Q: What does HSE06 give for W on Hf's site in HfO2 in Pca21 (charge -2, spin 1, about C1 symmetry, nucleus: Hf with 8 O at 2.03 to 2.76 Å, 3.7 Å from the atom with the most spin) (remark: this charge is never the stable one; the electron may be partly the host's own)?
A: The net spin on the atom (in its Voronoi cell) is 0.007 electrons and the net d spin on the atom (in its PAW sphere) is 0.007 electrons.